Computed values

Crystal, Space group, Case, Functional, "Nearest-neighbour Na–Ga distance, charge state +1 [Å]"
ordered Ga0.75Al0.25P, P-43m, "Na interstitial, atomically ordered alloy", DD-RSH-CAM, 2.56